## PbGaAlTe4 in P4/nbm
HSE results
computed smallest direct gap: 1.130 eV

## C₇GeSi₆ in I-4m2
PET-OMAD-S (machine-learned potential) results
remark: without LO-TO splitting
highest zone-center phonon frequency: 900 cm⁻¹

## FMgO₂Sb in P2₁/m, +2% uniaxial strain along [001]
rVV10 results
lowest optical phonon at the zone centre (negative if imaginary): 87.25 cm⁻¹

## P₂Pd₂Sr in I4/mmm
LAK results
remark: doubtful: it includes the strain energy of another functional's geometry
formation energy: -0.79 eV per atom

## BrClLuO₂Sc in Pmm2
HSE06+D3 results
volume: 21.2 Å³ per atom

## L21 AlCu₂Ti, +3% uniaxial strain along [110], other dimensions held
vdW-DF2 results
lowest optical phonon at the zone centre (negative if imaginary): 119.8 cm⁻¹

## CoMg₄Pt₃Sb₄ in P-43m
GGA-PBEsol results
volume: 19.9 Å³ per atom

## Li2Hg2PSb in R3m, -0.5% uniaxial strain along [1-100]
GGA-PBEsol results
lowest optical phonon at the zone centre (negative if imaginary): 28.53 cm⁻¹

## CaScSe₂ in P4/mmm, on the lattice of CaYSe2
r²SCAN results
mean distance to the nearest neighbour: 2.911 Å
mean distance from the Sc site to its 6 nearest neighbours: 2.913 Å

## CuHg₂InS₄ in Cm
MACE-MPA-0 (machine-learned potential) results
remark: without LO-TO splitting
highest zone-center phonon frequency: 295 cm⁻¹

## Mg2Be3STe4 in R3m
HSE results
computed band gap: 2.12 eV

## InS₆Y₃ in R3
r²SCAN+D3(BJ) results
computed smallest direct gap: 2.491 eV

## rubidium hafnium chloride in P-3m1
r²SCAN-L results
remark: doubtful
hole mass (harmonic mean over directions): 1.762 m_e

## Cu₃Hf₂Rh in P4mm, at 4 GPa
GGA-PBEsol results
remark: without LO-TO splitting
highest zone-center phonon frequency: 215 cm⁻¹

## hexagonal GaInO₃, -2.25% uniaxial strain along [11-20], other dimensions held
r²SCAN results
lowest optical phonon at the zone centre (negative if imaginary): 85.94 cm⁻¹
mean electronic relative permittivity: 4.028
long-wavelength refractive index (mean over directions): 2.007

## Zn4S3Te in Pmm2
r²SCAN+rVV10 results
highest zone-centre vibration of the computed cell: 303.7 cm⁻¹

## Co₂HfZnZr in Imm2, +2.25% uniaxial strain along [010], other dimensions held
r²SCAN results
mean distance to the nearest neighbour: 2.483 Å
shortest distance from Hf to its first shell of neighbours: 2.625 Å
longest distance from Hf to its first shell of neighbours: 3.389 Å

## Hf₂Sc₉Zr in Immm, -2.25% uniaxial strain along [010], other dimensions held
SevenNet-0 (machine-learned potential) results
remark: without LO-TO splitting
highest zone-center phonon frequency: 161 cm⁻¹

## BN₃Zn₃ in P4/mmm
GGA-PBEsol results
volume: 10.2 Å³ per atom

## AuLuO₂ in P6₃/mmc
HSE results
elastic constant C33: 317.8 GPa
elastic constant C44: 13.57 GPa
Poisson's ratio (Hill average): 0.372

## rock-salt ZrN in Fm-3m, +0.8% biaxial strain in the (110) plane
DFT-LDA results
density of states within about 0.2 eV of the Fermi level: 0.321 states/eV per atom
mean Fermi velocity: 10.37 10⁵ m/s
energy relative to the unstrained cell: 2.181 meV/atom
mean in-plane stress, positive in tension: 4.061 GPa

## BaHgGa2Al in I-4m2
r²SCAN results
volume: 23.6 Å³ per atom

## NZr₆ in P-31m
LDA (VWN) results
density of states within about 0.2 eV of the Fermi level: 0.955 states/eV per atom

## Ba₂LaO₆Ru in R-3
rSCAN results
remark: not the ground state
net magnetic moment: 0.30 μB per atom

## Al₄As₃Ga₂P₃ in P3m1
DFT-LDA results
formation energy: -0.45 eV per atom

## Ra4SrO5 in I4/m
SOGGA results
remark: doubtful
mean electron effective mass: 0.51 electron masses

## As₂In₂KORb in Cm, +2.25% shear strain between [010] and [100]
GGA-PBEsol results
energy relative to the unstrained cell: 0.776 meV/atom
shear stress: 0.421 GPa

## LaOsSi₃ in I4mm
optB86b-vdW results
density of states within about 0.2 eV of the Fermi level: 0.377 states/eV per atom

## O₃Ra₄S in C2/m
r²SCAN results
hole mass (harmonic mean over directions): 1.108 m_e
highest zone-centre vibration of the computed cell: 373.8 cm⁻¹
energy of mixing from RaO and RaS in the P63/mmc structure: 85.60 meV/atom

## Ga₂MgSe₃Te in P1, -0.75% uniaxial strain along [010]
SevenNet-0+D3(BJ) (machine-learned potential) results
volume: 26.0 Å³ per atom

## kesterite Ag₂Se₄SiZn
r²SCAN results
mean electron effective mass: 0.14 electron masses

## MoS₄Ta in P1
optB86b-vdW results
density of states within about 0.4 eV of the Fermi level: 0.492 states/eV per atom